## Sr2Ca2P2O [I4/mmm, no. 139]
r2SCAN+rVV10 results
density: 3.40 g/cm³
energy above competing phases: -85 meV/atom
cohesive energy: 4.57 eV/atom

## BaIn2 [Imma], (013) surface
r2SCAN results
surface energy: 0.64 J/m²

## HfTa3N6 [P21/m], (10-2) surface
r2SCAN results
surface energy: 1.47 J/m²

## Cd2OTe [I-42d]
derived from AFQMC on cohesion (with the RPA's size correction) results
correlation contribution to the cohesive energy: 1.37 eV per atom

## FeSiB [Cmcm, no. 63], double counting: fixed, bands: r2scan, kelvin: 600
r2SCAN+DMFT at 600 K with a fixed double counting, paramagnetic results
paramagnet's gap by DMFT: 0.0 eV

## LiCaSb [F-43m], (111) surface
r2SCAN results
remark: may be polar
surface energy: 0.56 J/m²

## rhombohedral BiAlO3 [R3c]
r2SCANh results
magnetic moment: 0.00 μB per atom

## NaCu2NbS4 [Ama2]
r2SCANh results
formation energy: -0.93 eV per atom

## cubic antiperovskite Ca3PN
r2SCAN results
shear modulus: 58 GPa
Young's modulus: 136 GPa

## Ga2AlN3 [Cmc2_1, no. 36]
r2SCAN results
magnetic moment: 0.00 μB per atom

## Ag2HgSnSeS3 [Cm, no. 8]
r2SCAN results
shear modulus: 14 GPa
Young's modulus: 37.7 GPa

## RaPd3P2 [C2/m, no. 12], (100) surface
r2SCAN results
work function: 2.87 eV

## Mg2Rh3Si [R-3m]
r2SCAN results
remark: the crystal is unstable
energy to give off solid Mg: 0.41 eV per Mg atom

## potassium hexaiodotellurate [P2_1/c, no. 14]
r2SCAN+rVV10 results
density: 4.34 g/cm³
energy above competing phases: -33 meV/atom
cohesive energy: 2.31 eV/atom

## hedenbergite (CaFeSi2O6)
HSE06 results
largest atomic moment: 3.49 μB
magnetisation: 0.00 T
lead of parallel spins over the best other order: -2 meV per magnetic atom

## Y3RuGe2 [Pnma, no. 62]
r2SCAN results
magnetic moment: 0.00 μB per atom